DFT results

1. Li2AuAl [F-43m, No. 216]: r2SCAN bulk modulus 71 GPa
2. Pr3Sm2Ge3 [P4/m, No. 83]: r2SCAN bulk modulus 57 GPa
3. cubic ZnIn2S4 [Fd-3m]: r²SCAN+rVV10 bulk modulus 82 GPa
4. KLiSiAs2 [Fddd, No. 70]: r2SCAN bulk modulus 22 GPa
5. Ba2CeYTi2N6 [P-1, No. 2]: r2SCAN bulk modulus 94 GPa
6. Ba13Ta16O48 [P4/mmm]: r2SCAN bulk modulus 202 GPa
7. HoPd2Sn [Fm-3m, No. 225]: r2SCAN bulk modulus 123 GPa
8. Al5O3N3 [Pmm2, No. 25]: r2SCAN bulk modulus 134 GPa
9. ordered AcTe0.5Se0.5 [P63/mmc, No. 194]: r²SCAN+rVV10 bulk modulus 62 GPa
10. Ba6Mg2MnThMo2O18 [Immm]: r2SCAN bulk modulus 132 GPa
11. LaNi2Si2 [I4/mmm, No. 139]: r2SCAN bulk modulus 123 GPa
12. LiPd3H4 [Pm-3m, No. 221]: r2SCAN bulk modulus 152 GPa
13. Cs2Bi4O11 [C2/m, No. 12]: r2SCAN bulk modulus 58 GPa
14. Y2Bi12SnRuO24 [R-3]: r2SCAN bulk modulus 63 GPa
15. Ba2Sc8ZrPd8Sb9S2 [I-4m2]: PBEsol bulk modulus 91 GPa
16. NiHf(BO3)2 [C2/c, No. 15]: r²SCAN+U bulk modulus 196 GPa
17. MgZnSiO4 [Pnma]: r2SCAN bulk modulus 142 GPa
18. Al18AsN17 [Fmm2, No. 42]: r2SCAN bulk modulus 195 GPa
19. V3B4S [P-6m2]: r2SCAN bulk modulus 256 GPa
20. Fe9Te8 [P4mm, No. 99]: r2SCAN bulk modulus 26 GPa
21. VZn [Cmme, No. 67]: r2SCAN bulk modulus 145 GPa
22. BaRuO3 [R-3m]: r2SCAN bulk modulus 107 GPa
23. ordered CsTaTe1.5S1.5 [C2, No. 5]: r²SCAN+rVV10 bulk modulus 21 GPa
24. ordered SnSe0.75S1.25 [R3m, No. 160]: r²SCAN+rVV10 bulk modulus 45 GPa
25. Mn3In3TiSbO12 [R3, No. 146]: r²SCAN+U bulk modulus 175 GPa
26. MgAgAl [Cmcm, No. 63]: r2SCAN bulk modulus 82 GPa
27. Tl2Ca2HfTa2O10 [P21/c]: r2SCAN bulk modulus 54 GPa
28. CsAuGa2S4 [P2/m, No. 10]: r²SCAN+rVV10 bulk modulus 16 GPa
29. Ta2VO3(AsO4)3 [P-1, No. 2]: r²SCAN+D4 bulk modulus 74 GPa
30. Ru14B9 [P63/mmc, No. 194]: r2SCAN bulk modulus 323 GPa
31. MgHf4C3N2 [R-3m]: r2SCAN bulk modulus 221 GPa
32. Sr2Pd2Sb [Immm, No. 71]: r2SCAN bulk modulus 63 GPa